| Formula | Symmetry | System | Theory | Remark | Result |
|---|---|---|---|---|---|
| a-InGaZnO (In:Ga:Zn = 4:2:3) | - | In atom (neighbours O at 2.02, 2.06, 2.14, 2.15 and 2.25 Å; nearest metal In at 3.26 Å; 4.81 Å from the defect) at an O vacancy holding one H (charge 0; as H on metal; the missing O was bonded to 1 In, 1 Ga and 2 Zn; nearest metals In at 1.7 Å, In at 2.2 Å, In at 2.3 Å, Zn at 2.9 Å and Ga at 3.4 Å) | HSE06 on r2SCAN geometries | not checked against measurements; a learned potential made the glass; this method's Ga and In couplings were 30 to 70% too small in two measured radicals; the isotropic part lacks core polarization; this form is never the stable one in HSE06 | Fermi contact term for ¹¹⁵In 72.5 MHz; smallest-magnitude principal value of the ¹¹⁵In hyperfine tensor 70.2 MHz; A_mid(¹¹⁵In) (hyperfine principal value of intermediate magnitude) 70.5 MHz; A_max(¹¹⁵In) (hyperfine principal value of largest magnitude) 76.7 MHz |
| the reaction TiCpCl3* → Ti(cyclo[CCHCHCHCH])Cl3* + H* on Si-terminated C54-TiSi2(111) precovered with 8.8 Cl per nm² | - | 1.36 nm² cell | rev-vdW-DF2 | the barrier may be too high, as the path starts above the reactants' lowest state; the surface itself rearranges; counts from the reactant's rearranged layer; the top may be too high, as its layer is in a higher form than the reactant's; the search may have missed a lower arrangement of the layer; may include a further rebuilding of the surface | C-H separation at the saddle point for the dissociating bond 1.63 angstrom; abs(ν_imag) at the TS, rigid slab 900 1/cm; q_ads(TS), net Bader charge -0.67 e; E_ZPE(TS) − E_ZPE(IS) -0.19 eV |
| Ru(0001) fully covered with fcc-site H | - | surface Ru atom (bonded to 4 H and 9 Ru; 0.1 Å above the adsorbate-free surface's top heavy atom) beside adsorbed atomic Br, adsorbate coverage of 0.99 per nm² | r2SCAN+rVV10 | a bond of the surface opens | smallest bond length d(Ru–H) 1.59 angstrom; largest bonded Ru–H distance 1.80 angstrom; Ru-Ru bond length (min) 2.71 angstrom; length of the longest ruthenium–ruthenium bond 2.74 angstrom |
| NiAl | Pm-3m | disorder due to antisite defects, LRO parameter 0.51, ordered = 1, random = 0, no phonons, orientation-averaged | LDA + Kubo-Greenwood on PBEsol geometries | not checked against measurements; a cell changed shape, which a film might not allow | residual resistivity ρ0 68.3 micro-ohm cm |
| alpha-Al2O3 | R-3c | H_i, q = -1, without phonon-carrier scattering, orientational average | r2SCAN + T-matrix and Boltzmann transport | this method missed its lab check on dopants that give free carriers; the defect's scattering is probably a little low | lattice thermal conductivity at 300 K for a defect concentration of 1 × 10¹⁷ cm⁻³ 39.5 W/(m K); κ_lat(300 K) at a defect concentration of 1×10¹⁸ cm⁻³ 39.4 W/(m K); phonon contribution to the thermal conductivity at 300 K with 1 × 10¹⁹ defects per cm³ 38.8 W/(m K); lattice thermal conductivity at 300 K for a defect concentration of 1 × 10²⁰ cm⁻³ 33.8 W/(m K); lattice thermal conductivity (LTC) with 1 × 10^21 defects/cm^3 at T = 300 K 20.3 W/(m K) |
| reaction RuCl2(CO)2(g) → RuCl2(CO)(g) + CO(g) | - | - | PBE0-D3(BJ)//ωB97X-D3(BJ) | not checked against measurements | bond strength (BDE, 0 K) 1.69 eV |
| beta-Si3N4 | P63/m | Ga on Si's site, charge -1, no free-carrier scattering, 1e20 defects/cm³ | PBEsol (partly with r2SCAN force constants) + T-matrix and Boltzmann transport | the same calculation in r2SCAN missed its lab check on dopants that give free carriers; the defect's scattering is probably a little low; this method makes the pure crystal's conductivity far too high | defect contribution to the mean phonon scattering rate at 2 THz 0.93 ns⁻¹; defect contribution to the mean phonon scattering rate at 3 THz 12 ns⁻¹; defect contribution to the mean phonon scattering rate at 4 THz 45 ns⁻¹; defect contribution to the mean phonon scattering rate at 6 THz 170 ns⁻¹; defect contribution to the mean phonon scattering rate at 8 THz 130 ns⁻¹; defect contribution to the mean phonon scattering rate at 12 THz 98 ns⁻¹ |
| a-HfO2 (6.7 OH/nm²) | - | tetrakis(dimethylamido)hafnium adsorbed on a full inhibitor layer of CF3COOH (bound by CF3COOH + OH* → C2O2F3* + H2O; 4.2 per nm²), less one molecule per cell,, lateral cell area 1.19 nm², under 10 Pa of gas | transition-state theory on HSE06-D3(BJ)//r2SCAN+rVV10 | not checked against measurements; one patch of a glass that a learned potential made; with estimated vibrations | log10 of the equilibrium site occupancy (fraction of sites) by the intact molecule at 250 °C, neglecting reactions -7.7 |
| gaseous SnH2Et2⁺ | - | doublet, cation of: diethyldihydridotin | ωB97X-D3(BJ) | - | Hirshfeld partial charge on tin 0.63 e; stockholder (Hirshfeld) charge on each H atom attached solely to the central Sn -0.04 e; least positive Hirshfeld charge on one ethyl ligand 0.08 e; most positive Hirshfeld charge on one ethyl ligand 0.37 e; Hirshfeld spin population ρ_spin(Sn) 0.20; Hirshfeld spin population per terminal H on the central Sn 0.01 |
| Pd7Ga3 | C2/m | r2SCAN-relaxed structure, b < c < a | r2SCAN + spin-orbit coupling | - | Fermi velocity averaged over the Fermi surface 5.71 ×10⁵ m/s |
| molecular H2 trapped interstitially in an amorphous In/Ga/Zn oxide, In:Ga:Zn = 1:2:1 | - | EC − EF = 0 eV, reference: H2(g) | HSE06 (relaxed in HSE06) | a learned potential made the glass; not checked against measurements | standard deviation of the formation energy across sites next to voids where H2 remains intact (q = 0) 0.10 eV |
| a-InGaZnO (In:Ga:Zn = 2:1:1) | - | O atom (neighbours Zn at 1.97 Å (which has 4 O), In at 2.13 Å (5 O), In at 2.19 Å (5 O), In at 2.22 Å (5 O)), non-defective cell, melt-quench realization 1, spectrum broadened by 1 eV, photon energies calibrated using the experimental ZnO peak | r2SCAN with a full core hole | such values missed their lab check; a learned potential made the glass | O K-edge XANES onset energy at σ = 0.25 Mb 532.14 eV; centre of gravity of the oxygen K-edge X-ray absorption spectrum over 528–548 eV 538.07 eV; O K-edge XANES peak energy (peak 1 of 2) 533.8 eV; absorption peak position E_peak at the O K edge (peak 2 of 2) 538.1 eV |
| P42/nmc HfO2 containing 6.25 cation% Y, compensating O vacancies on 1.56% and further uncompensated O vacancies on 3.12% of the O sites | - | no applied stress, one SQS realization with cell contents Hf30Y2O61 | r2SCAN+rVV10 | - | mean net Bader charge of Y 2.26 e; mean net Bader charge of Hf 2.65 e; mean net Bader charge of O -1.38 e |
| the gas-phase reaction Hf(NMe2)3(StBu) → Hf(NMe2)3 + StBu | - | - | a collision-limit estimate on ωB97M-V//PBE0-D3(BJ) | not checked against measurements | log10 of the upper-bound first-order rate constant (s⁻¹) in the high-pressure limit at 200 °C -24.9; log10 of the upper-bound first-order rate constant (s⁻¹) in the high-pressure limit at 300 °C -17.0; log10 of the upper-bound first-order rate constant (s⁻¹) in the high-pressure limit at 400 °C -11.5 |
| F-transfer step from adsorbed SiH3F to the Mo(110) surface, SiH3F* → SiH3* + F* | - | - | RPBE//rev-vdW-DF2 | not checked against measurements | reaction energy with each species adsorbed separately 0.31 eV |
| CF2 adsorbed at the bare (10-10) facet of AlN | - | molecular adsorption, coverage 1.08 nm⁻² | RPBE-D3//r2SCAN+rVV10 | not checked against measurements; at best metastable, as a reacted form is lower in r2SCAN+rVV10 | adsorption energy, defined as E(adsorbate/surface) − E(surface) − E(free adsorbate) -2.36 eV |
| amorphous In-Ga-Zn oxide (In:Ga:Zn = 10:1:1) | - | O atom (bonded to 2 In and 2 Zn; 3.40 Å from the defect) at an O vacancy holding two H (charge +2; as one H on metal and a hydroxyl; the missing O was bonded to 2 In, 1 Ga and 1 Zn; nearest metals In at 2.1 Å, Zn at 2.2 Å, In at 2.2 Å, Ga at 2.4 Å and Ga at 3.7 Å) | r²SCAN | not checked against measurements; a learned potential made the glass; without the cell's charged background, about 0.2 eV higher per unit of positive charge; with the core hole its sign may differ | initial-state ΔBE(O 1s) vs. the O mean in the defect-free film -0.31 eV; initial-state O 1s core-level shift (CLS) from the same atom's binding energy in the pristine structure 0.17 eV |
| one Pd adatom on free-standing monolayer h-BN with a four-atom hole (one N and its three neighbours) whose 6 rim atoms are replaced by O | - | - | r2SCAN+rVV10 | this method missed its lab check | transition-state energy relative to the isolated atom, for passage through the sheet -0.76 eV; ETS for penetration vs. bulk Pd 3.68 eV; energy relative to an adatom on the pristine sheet at the transition state for passing through 0.53 eV |
| non-crystalline In-Zn oxide of metal composition In:Zn = 1:1 | - | O atom (bonded to 1 In and 3 Zn at 1.89 to 2.26 Å), pristine, quenched model 4 | HSE06 on r2SCAN geometries | such values missed their lab check; a learned potential made the glass | ¹⁷O C_Q -2.27 MHz |
| a-SiO2 (4.1 OH/nm²) | - | reaction O-H* + MoO2Cl2 → O-MoO2Cl* + HCl at a full inhibitor layer of butylphosphonic acid (bound by BuPO3H2 + OH* → PC4H10O3* + H2O; 3.4 per nm²), less one molecule per cell,, simulation cell cross-section 1.45 nm² | optB88-vdW//r2SCAN+rVV10 | not checked against measurements; one patch of a glass that a learned potential made; the slab has a lower form | E(adsorbed products) − E(separated reactants) -0.36 eV |
| 4H-SiC | P6_3mc | Fe_Si, 4H polytype, charge 0, spin 2, on the hexagonal site of Si, about Cs symmetry, nucleus: Si with 4 C at 1.88 to 1.90 Å, 3.07 Å from the atom with the most spin, mean of 2 alike | PBEsol on HSE06 geometries | - | Voronoi atomic spin population ρ 0.012 electrons |
| the reaction SiHI2* → SiHI* + I* on Si-terminated TiSi(210) (axes b < c < a) | - | - | harmonic transition-state theory on optB88-vdW//rev-vdW-DF2 | the same calculation in rev-vdW-DF2 missed its lab check on barriers; the path may not begin at the reactant's pose | log10 of the reverse rate constant in s⁻¹ at 300 °C, per site at unit coverages 11.7 |
| Pd(110) slab, initially bare, with Cl surface coverage of 18.7 atoms per square nanometre | - | 0.86 nm^2 surface supercell | r2SCAN+rVV10 | a rebuilt layer, which a real surface needn't reach; its electronic state is in doubt; r2SCAN+rVV10's magnetism here may be an artefact; this method missed its lab check on level shifts | Φ 5.93 eV; ΔΦ relative to the unmodified surface 1.18 eV |
| gas-phase ion-pair dissociation e⁻ + SeHF → SeF⁺ + H⁻ + e⁻ | - | - | PBE0-D3(BJ)//ωB97X-D3(BJ) | not checked against measurements | reaction threshold energy from thermochemistry at 0 K 12.17 eV |
| gas-phase reaction Al(N(CH3)2)2(Me-amd) → Al(N(CH3)2)(Me-amd) + N(CH3)2 | - | Me-amd: N,N'-dimethylacetamidinate | a collision-limit estimate on PBE0-D3(BJ) with Lindemann falloff | not checked against measurements | log10(k_max / s⁻¹) at 300 °C in 100 Pa N2, with k_max an upper bound on the rate constant -13.5 |
| gaseous MoCl2⁺ | - | quartet, cation of: molybdenum dichloride | ωB97X-D3(BJ) | - | Hirshfeld partial charge on molybdenum 0.93 e; Hirshfeld (stockholder) charge of each Cl atom 0.04 e; Hirshfeld spin population ρ_spin(Mo) 2.87; Hirshfeld spin population on each Cl atom 0.07 |
| added Zn atom in organosilicate glass (SiCOH), methyl-to-silicon ratio 2:3 | - | q = 0, mean over supercells | HSE06 on r2SCAN geometries | not checked against measurements; the glass is a bond-switching model; a lower path may be missing | overall barrier to travel 10 Å from the most stable position 1.14 eV |
| wurtzite-type Al0.67Sc0.33N with lanthanum substituted on 16.7% of the cation sites | - | (0001) film, +1% biaxial strain, one Al24Sc16La8N48 SQS | r2SCAN+rVV10 | - | ECN(N) 3.4; average length of bonds to N 1.998 angstrom |
| W(110) (clean surface) | - | reaction HfCp(NMe2)3 → Hf(C5H5)(NMe2)2* + NMe2* (HfCp(NMe2)3 = (cyclopentadienyl)tris(dimethylamido)hafnium) at a full inhibitor layer of bis(dimethylamino)dimethylsilane (bound by SiMe2(NMe2)2 → SiC4H12N* + C2H6N*; 1.3 per nm²), lateral cell area 1.48 nm², under 10 Pa of gas | transition-state theory on rev-vdW-DF2//r2SCAN+rVV10 | not checked against measurements; an unconfirmed saddle; the inhibitors move aside, over an unknown barrier; with estimated vibrations | log10 of the rate constant from the adsorbed state in s⁻¹ at 250 °C -19.0 |
| cleavage of the Si–H bond in the silicon cluster model Si(SiH3)(OH)2–H by HF in aqueous solution | - | with 3 extra explicit water molecules and 1 M etchant, via an associative route | ωB97M-V/C-PCM//B3LYP-D4 | this method missed its lab check; the change with temperature is unreliable | log₁₀(k_TST/s⁻¹) per bond (80 °C, [etchant] = 1 M) 1.6 |
| CoH(PF3)4* dissociation to CoH(PF3)3* + PF3* on CoSi2(111)-Si | - | - | harmonic transition-state theory on r2SCAN+rVV10//rev-vdW-DF2 | the same calculation in rev-vdW-DF2 missed its lab check on barriers | log10 k_fwd (s⁻¹) at 200 °C -5.8; log10 k_fwd (s⁻¹) at 300 °C -2.3; log10 k_fwd (s⁻¹) at 400 °C 0.1; log10 of the reverse rate constant in s⁻¹ at 300 °C, per site at unit coverages -16.8; log10 of the reactive uptake coefficient per gas-surface collision at T = 300 °C -15.0 |
| gas-phase reaction Ga(NEt2)3 + H2S → Ga(NEt2)2(SH) + HNEt2 | - | - | transition-state theory on r2SCAN-D4//PBE0-D3(BJ) | not checked against measurements; the reactants first form a complex; the barrier from the reactants' complex may be much higher | log10(k′/s⁻¹), with k′ the pseudo-first-order rate constant at 100 Pa co-reactant and 200 °C 3.1; log10(k′/s⁻¹), with k′ the pseudo-first-order rate constant at 100 Pa co-reactant and 300 °C 2.8; log10(k′/s⁻¹), with k′ the pseudo-first-order rate constant at 100 Pa co-reactant and 400 °C 2.7 |